Calculated properties

Sr₂IrRh₄Sb₃ (space group P4̄m2, no. 115) was studied in hybrid DFT (HSE06), where its DOS within ~0.4 eV of EF equals 0.503 states/eV per atom.
Ta at the Nb position in L10 NbIr (1 in 16) was studied in AM05, where its DOS within ~0.4 eV of EF equals 0.833 states/eV per atom.